With r2SCAN meta-GGA, we obtain for an O atom (bonded to 2 In and 1 Ga; 2.87 Å from the defect) at interstitial H (charge -1; as a hydroxyl; nearest metals Ga at 2.6 Å, Ga at 2.7 Å, Zn at 2.8 Å, In at 2.9 Å and In at 3.0 Å) in reduced-density amorphous InGaZnO₄ (ρ = 5.53 g cm⁻³) (remark: not checked against measurements; a learned potential made the glass; metals trap two of the electrons, and in HSE06 such forms are almost never as stable as charge +1; includes a lasting rearrangement of the glass; without the cell's charged background, about 0.2 eV higher per unit of positive charge; with the core hole its sign may differ) an initial-state O 1s binding-energy shift (relative to its element's mean in the defect-free film) of -0.44 eV and an initial-state O 1s binding-energy shift (relative to the same atom without the defect) of -0.41 eV.